{"compound": "NbVFe", "space_group": "Amm2, orthorhombic", "method": "r²SCAN", "ΔEf [eV atom⁻¹]": -0.07}
{"compound": "K₃EuSb₂O₆", "space_group": "P3̄m1, trigonal", "method": "r²SCAN", "ΔEf [eV atom⁻¹]": -2.02}
{"compound": "Sr2Zn2Si3", "space_group": "Cmcm", "method": "r²SCAN", "ΔEf [eV atom⁻¹]": -0.36}
{"compound": "RhPdZnSn", "space_group": "I-4m2", "method": "r²SCAN", "ΔEf [eV atom⁻¹]": -0.47}
{"compound": "Sr₂Pd₂Sn", "space_group": "Fdd2, orthorhombic", "method": "r²SCAN", "ΔEf [eV atom⁻¹]": -0.79}
{"compound": "K2YbMoO4(PO4)", "space_group": "Ibca", "method": "r²SCAN", "ΔEf [eV atom⁻¹]": -2.67}
{"compound": "SrPdAuGa₂", "space_group": "P4/nmm, tetragonal", "method": "r²SCAN", "ΔEf [eV atom⁻¹]": -0.68}
{"compound": "BaNiUSe₃", "space_group": "Cmcm, orthorhombic", "method": "r2SCAN+rVV10", "ΔEf [eV atom⁻¹]": -1.57}